Computed values

Calculations on Au2TeS [Cm, No. 8] with r2SCAN+rVV10 yield a root-mean-square displacement of sulfur atoms along a at 298 K of 0.123 Å, a r.m.s. amplitude of vibration of sulfur parallel to the b axis at 298 K of 0.108 Å and an rms vibrational amplitude of sulfur in the c direction at 298 K of 0.107 Å. With r²SCAN, we obtain for Cu2Ba2O5 [Pna2_1, No. 33] a root-mean-square displacement of barium atoms along a at 298 K of 0.120 Å, a r.m.s. amplitude of vibration of barium parallel to the b axis at 298 K of 0.098 Å, an rms vibrational amplitude of barium in the c direction at 298 K of 0.095 Å, a root-mean-square displacement of copper atoms along a at 298 K of 0.087 Å, a r.m.s. amplitude of vibration of copper parallel to the b axis at 298 K of 0.101 Å and an rms vibrational amplitude of copper in the c direction at 298 K of 0.084 Å.